Calculated properties

With DFT (r2SCAN), we obtain for an In atom (bonded to 6 O; to 5 O without the defect; 3.69 Å from the defect) at interstitial H (charge +1; as a hydroxyl; nearest metals In at 2.6 Å, In at 2.6 Å, Ga at 2.8 Å, In at 2.8 Å and In at 3.2 Å) in amorphous In-Ga oxide (In:Ga = 3:1) (remark: such values missed their lab check, which had only other elements; a learned potential made the glass; includes a lasting rearrangement of the glass) a ¹¹⁵In NQCC (C_Q) of -426 MHz and an asymmetry parameter η of the electric field gradient tensor of 0.61.
Calculations on a Ga atom (bonded to 4 O at 1.82 to 1.86 Å) in amorphous InGaZnO4 of low density (4.75 g/cm³) (defect-free, quenched sample 7) with HSE06 on r2SCAN geometries (remark: such values missed their lab check; a learned potential made the glass; the sign means little, as η is near 1) yield a ⁷¹Ga NMR quadrupolar coupling parameter C_Q of -10.7 MHz.
Calculations on substitutional defect Sb_Mo in an unsupported 2H-MoSe<sub>2</sub> sheet one monolayer thick with r2SCAN+rVV10 (remark: not checked against measurements) yield a formation energy when neutral (from solid Sb and bcc Mo) of 4.79 eV.
Calculations on the reaction Be (adatom) + Ga (top layer) → Be (top layer) + Ga (adatom) (an adatom's exchange into the top layer) on clean GaN(11-20) (1.14 nm² cell) with transition-state theory on r2SCAN+rVV10 (remark: not checked against measurements) yield a log k (base 10, s⁻¹), 700 °C of 9.2, a log k (base 10, s⁻¹), 900 °C of 9.9 and a log k (base 10, s⁻¹), 1100 °C of 10.3.
Calculations on O-deficient site (V_O) with 2 F added, close to the a-Al<sub>2</sub>O<sub>3</sub>/a-In<sub>3</sub>GaZn<sub>2</sub>O<sub>8</sub> interface (depth in a-Al<sub>2</sub>O<sub>3</sub> = 0.4 Å, relative to interface 2) with DFT (r2SCAN) (remark: one site in one model; a nearby site is lower; a lower state of another sort isn't counted; includes a wider rearrangement of the stack; a lower structure may be missing; not checked against measurements) yield a passivation reaction energy at the midgap Fermi level of amorphous In<sub>3</sub>GaZn<sub>2</sub>O<sub>8</sub>, chemical potential set by F<sub>2</sub> molecules (negative if exothermic) of -6.85 eV and a ΔE for passivation by 2 HF with H<sub>2</sub> released, negative if exothermic, E<sub>F</sub> at mid-gap of a-In<sub>3</sub>GaZn<sub>2</sub>O<sub>8</sub> of -1.22 eV.
Calculations on a C dangling bond (backed by three Si, a C adatom on the hollow site) near the interface of SiO2 on the polar faces of 4H-SiC (model 3) (0.4 Å into the amorphous SiO2 from interface 1, the Si face, (0001), of 4H-SiC against SiO2) with HISS (remark: one site in one model; the same calculation in HSE06 missed its lab check) yield a thermodynamic charge-state transition energy (+1/0) measured from the valence band top of 4H-SiC of 0.30 eV and a thermodynamic charge-state transition energy (0/-1) measured from the valence band top of 4H-SiC of 2.60 eV.
Calculations on the reaction Ru(tmm)(CO)3 → Ru(tmm)(CO)2* + CO* (Ru(tmm)(CO)3 = tricarbonyl(trimethylenemethane)ruthenium) at a full inhibitor layer of bis(dimethylamino)dimethylsilane (bound by SiMe2(NMe2)2 → SiC6H17N2* + ½ H2; 0.7 per nm²) on clean Co(0001) (1.47 nm² supercell, gas pressure 10 Pa) with transition-state theory on rev-vdW-DF2//r2SCAN+rVV10 (remark: not checked against measurements; from a constrained structure, not a true saddle; the product can fall back, so it assumes a further step that takes 1 s; with estimated vibrations) yield a log10 of net reaction events per site per second at 150 °C, disregarding competing reactions of 2.8, a log10 of net reaction events per site per second at 250 °C, disregarding competing reactions of 2.0 and a log10 of net reaction events per site per second at 350 °C, disregarding competing reactions of 1.5.
With r2SCAN with semicore states, we obtain for an O atom (bonded to 2 Ga and 1 Zn at 1.83 to 2.07 Å) in Ga-Zn-O in the amorphous phase (Ga:Zn at. ratio 5:1) (quenched, defect-free, sample ID 2) (remark: such values missed their lab check; a learned potential made the glass) a ¹⁷O quadrupolar coupling constant C_Q of 5.05 MHz.
Calculations on gaseous W(CO)(N2) (name: carbonyl(dinitrogen)tungsten) with B2GP-PLYP-D3(BJ)//ωB97X-D3(BJ) (remark: not checked against measurements; a ground state's spin is unsure; lacks the spin-orbit correction; not a one-electron transition, so may not be a spectrum's first strong band) yield a vertical EA of 0.93 eV.
With RPBE//rev-vdW-DF2, we obtain for the reaction Mo(N(CH3)2)4* → Mo(CH3NCH2)(N(CH3)2)3* + H* on Mo(110) precovered with 14.3 Si per nm² (1.75 nm² cell) (remark: this method puts whole depositions too far uphill; includes a transfer of charge that depends on the cell, and is probably overstated; an adsorbed state may be short-lived; the surface itself rearranges) a reaction energy with each species adsorbed separately of 0.18 eV.
With HISS, we obtain for O vacancy with added N near the amorphous SiO<sub>2</sub>/amorphous InGaZnO<sub>4</sub> interface (depth in a-InGaZnO<sub>4</sub> = 2.2 Å, relative to interface 1) (remark: one site in one model; a lower structure may be missing; a nearby site is lower; a lower state of another sort isn't counted; includes a wider rearrangement of the stack; an unsure charge correction; not checked against measurements) a passivation reaction energy at the midgap Fermi level of amorphous InGaZnO<sub>4</sub>, chemical potential set by N<sub>2</sub> molecules (negative if exothermic) of 1.91 eV and a passivation reaction energy with NH<sub>3</sub> as source and 3/2 H<sub>2</sub> as by-product, E<sub>F</sub> at mid-gap of amorphous InGaZnO<sub>4</sub> (negative if exothermic) of 3.14 eV.
With r2SCAN+rVV10, we obtain for the reaction RuO4 → RuO3* + O* at a full inhibitor layer of hexafluoroacetylacetone (enol) (bound by Hhfac → C5HO2F6* + ½ H2; 2.7 per nm²) on clean Cu(111) (surface cell area 1.48 nm²) (remark: not checked against measurements; an unconfirmed saddle; the inhibitors move aside, over an unknown barrier) a saddle-point energy relative to the isolated reactants of -2.79 eV, a barrier height measured from the adsorbed state of 0.95 eV and a transition-state destabilization by the inhibitor (positive if raised), inhibited minus uninhibited surface at their respective best sites of 0.02 eV.
With hybrid DFT (HSE06), we obtain for monoclinic (P21/c) HfO2 with Er on 18.8% of the cation sites and compensating vacancies on 4.69% of the O sites (stress-free, one quasi-random Hf26Er6O61 cell) (remark: not checked against measurements) a direction-averaged optical permittivity of 4.10.
With DFT (r2SCAN), we obtain for a pair made of an arsenic-on-silicon substitution and the carbon vacancy (AsSi–VC) in 4H-silicon carbide (space group P6<sub>3</sub>mc) (hk configuration, Si(h) and C(k) sites, total magnetic moment 1 μ_B for q = 0 and 0 μ_B for q = -1) (remark: such values missed their lab check) a full width at half maximum of the emission band at 0 K for hole capture at charge -1 of 0.34 eV.
Calculations on the transformation of H<sub>2</sub>O<sub>2</sub> plus Ge(SiH<sub>3</sub>)<sub>3</sub>(SiH<sub>2</sub>OH) into H<sub>2</sub>O plus Ge(SiH<sub>3</sub>)<sub>3</sub>(OSiH<sub>2</sub>OH) under aqueous conditions (1 mol dm⁻³ in pure water, undissociated forms, no explicit solvent) with ωB97M-V/C-PCM//B3LYP-D4 (remark: checked against only a few measurements) yield a reaction free energy at 25 °C of -432.6 kJ mol⁻¹.
With DFT (r2SCAN), we obtain for an O atom (neighbours Ga at 1.91 Å (which has 3 O), Zn at 2.11 Å (4 O), In at 2.12 Å (5 O), In at 2.31 Å (6 O); 2.36 Å from the defect) at an O vacancy (charge 0; the missing O was bonded to 1 In, 1 Ga and 1 Zn; nearest metals Ga at 1.4 Å, In at 1.8 Å, Zn at 2.4 Å, Zn at 3.2 Å and Zn at 3.3 Å) in amorphous multicomponent oxide with In, Ga and Zn cations in a mole ratio of 1:1:2 (remark: such values missed their lab check; a learned potential made the glass; the sign means little, as η is near 1) a ¹⁷O quadrupolar coupling constant C_Q of 3.24 MHz and an asymmetry parameter η of the electric field gradient tensor of 0.95.
Calculations on the surface dissociation step AlH<sub>2</sub>I* + * → AlHI* + H* on Al/Ir-terminated IrAl(110) with RPBE//rev-vdW-DF2 yield an E<sub>TS</sub> relative to the gas-phase reactant of -3.02 eV.
Calculations on the reaction BH3(g) → BH2* + H* (dissociative adsorption) at two neighbouring rebonded atoms at a step's foot (bare Si and bare Si) on clean Si(001)-2x1, rebonded SB-stepped (4.73 nm² supercell) with r2SCAN+rVV10 (remark: not checked against measurements; a structure isn't fully relaxed; the steps were kept buckled, though a level form with spins is lower in some methods) yield a reaction energy ΔE, separated reactants → product of -2.33 eV.
Calculations on a chlorine-on-oxygen substitution (ClO) in wurtzite zinc oxide with hybrid DFT (HSE06) yield a d<sub>min</sub>(Cl–Zn), q = +1 of 2.34 angstrom and an off-center distance of the Cl dopant, charge state +1 of 0.05 angstrom.
Calculations on initially bare monoclinic HfO2(-111), after replacing 1.5 O per nm² by 2 Cl each (1.31 nm² cell) with r2SCAN+rVV10 (remark: from a provisional projection) yield a mean ICOHP per Cl-Hf bond, added Cl with 2 Hf neighbors of -3.00 eV and an average Cl–Hf ICOBI of added Cl atoms coordinated to 2 Hf of 0.45.
With DFT (LDA), we obtain for HfO<sub>2</sub> with the monoclinic P21/c structure, La acceptors on 6.25% of the cation sublattice, O-site vacancies (1.56%) providing charge compensation (relaxed lattice parameters and positions (zero stress), one Hf<sub>30</sub>La<sub>2</sub>O<sub>63</sub> SQS, no configurational averaging) (remark: not checked against measurements) a minimum pseudocubic lattice parameter of 5.071 angstrom, an intermediate axis length of the pseudocubic unit cell of 5.182 angstrom and a largest pseudocubic lattice parameter of 5.224 angstrom.
Calculations on a-Mo<sub>65</sub>O<sub>35</sub> (melt-quench model, fixed atomic positions) with LDA + Kubo-Greenwood on PBEsol geometries (remark: the same calculation in r2SCAN missed its lab check on glasses; a learned potential made the glass) yield a residual dc resistivity of 206 micro-ohm cm.
With DFT (LDA), we obtain for a bilayer of WSSe (S-W-Se from the bottom) on MoSSe (S-Mo-Se from the bottom) midway between AbA BaB and AbA CbC stacking (sites lettered from the bottom, anions in capitals, strained to a common lattice) (remark: not checked against measurements) a ΔE relative to AbA BaB stacking of 29.40 meV per unit cell, a vdW gap d<sub>vdW</sub> (atomic plane to atomic plane) of 3.174 angstrom and an electrostatic potential of the top vacuum region relative to the bottom one of 1350.0 mV.
Calculations on a Si dangling bond (backed by two N and one O) with added H near the interface of Si2N2O on Si(001) (depth in a-Si<sub>2</sub>N<sub>2</sub>O = 3.5 Å, relative to interface 1) with hybrid DFT (HSE06) (remark: one site in one model; shallow levels aren't counted; a lower structure may be missing) yield a stable defect charge state q from VBM to CBM of Si of 0.00 e.